Computed values

When the reaction Ir(cod)(Cp)* + O* → Ir(cyclo[CCH$_{2}$CH$_{2}$CHCHCH$_{2}$CH$_{2}$CH])(Cp)* + OH* on Ir(111) (cod: 1,5-cyclooctadiene) is calculated with harmonic transition-state theory on r²SCAN+rVV10//rev-vdW-DF2 (remark: the same calculation in rev-vdW-DF2 missed its lab check on barriers; an adsorbate's ring lies on the surface, and has nearly left its metal; a lower path, on which other bonds change too, may exist), the log10 of the backward rate constant in site⁻¹ s⁻¹ at 300 °C and unit coverages is -14.7.
We ran harmonic transition-state theory on RPBE//rev-vdW-DF2 on the surface reaction H$_{2}$O_ads → OH_ads + H_ads on Mo(110) with 4.5 × 10¹⁴ cm⁻² of preadsorbed N(CH$_{3}$)$_{2}$ (in-plane cell area 1.12 nm²) (remark: the layer rearranges into a higher form than its reference, and a lower one may exist) and found that its log10 of the backward rate constant in site⁻¹ s⁻¹ at 300 °C and unit coverages is -0.2.
When the reaction AlH(CH3)2* → AlH(CH3)* + CH3* on Al/Ni-terminated NiAl(110) precovered with 3.0 (EtCp) per nm² (in-plane cell area 1.64 nm²) is calculated with harmonic transition-state theory on rev-vdW-DF2 (remark: this method missed its lab check on clean surfaces' barriers; an adsorbed state may be short-lived; the saddle has no imaginary mode on a rigid slab), the log10 of the backward rate constant in site⁻¹ s⁻¹ at 300 °C and unit coverages is 10.1.